Computed values

Cs2PdAs2 in Cmcm, no. 63, temperature: 300 / r2SCAN+rVV10 / lattice thermal conductivity along the most conductive direction at room temperature (BTE, r2SCAN): 1.00 W/mK / direction-averaged phonon thermal conductivity of the isotopically pure crystal at room temperature from the Boltzmann transport equation with r2SCAN: 0.70 W/mK / four-phonon contribution to the total scattering rate of heat-carrying phonons at room temperature (BTE, r2SCAN): 16.0 % / thermal-conductivity-weighted median phonon mean free path at room temperature from r2SCAN BTE calculations: 8.2 nm / lattice thermal conductivity along the a axis at room temperature from the Boltzmann transport equation with r2SCAN: 0.63 W/mK / lattice thermal conductivity along the b axis at room temperature (BTE, r2SCAN): 0.47 W/mK
OsAl2 in I4/mmm, temperature: 300 / r²SCAN / lattice thermal conductivity along the most conductive direction at room temperature (BTE, r2SCAN): 23.35 W/mK / direction-averaged phonon thermal conductivity of the isotopically pure crystal at room temperature from the Boltzmann transport equation with r2SCAN: 23.53 W/mK / four-phonon contribution to the total scattering rate of heat-carrying phonons at room temperature (BTE, r2SCAN): 3.0 % / thermal-conductivity-weighted median phonon mean free path at room temperature from r2SCAN BTE calculations: 67.2 nm / lattice thermal conductivity along the a axis at room temperature from the Boltzmann transport equation with r2SCAN: 23.35 W/mK / lattice thermal conductivity along the b axis at room temperature (BTE, r2SCAN): 23.35 W/mK